Computed values

Mn₂Ge, (101̄0)-oriented slab, ≈14 Å thick, Mn → Ni substitution at the outermost Mn sites / r²SCAN / N(E) within ~0.2 eV of EF: 0.559 states/eV per atom / degree of spin polarisation around EF: -24.52 % / maximum atom-resolved spin moment: 3.726 μ_B
monoclinic Sr₆S₅Se (space group No. 12) / r²SCAN (remark: doubtful) / effective mass of electrons: 0.41 mₑ
La3Pt7Ag2 (space group C2/m), neutral Pt vacancy (7-fold site), 36-atom cell, from the pure elements / GGA-PBEsol / E_f: 2.1 eV
VMoPt14 (space group P4/mmm), neutral Pt vacancy (site 1 of 5), 32-atom cell, from the pure elements / r²SCAN / E_f: 0.9 eV